Calculated properties

* Mg3IrO6 in R-3, (0001) in-plane biaxial strain of +2%: DFT (r2SCAN) strain perpendicular to the (0001) plane -2.039 %
* RhCo5Ni4 in P3m1, (0001) in-plane biaxial strain of -2.25%: DFT-PBEsol strain perpendicular to the (0001) plane 1.421 %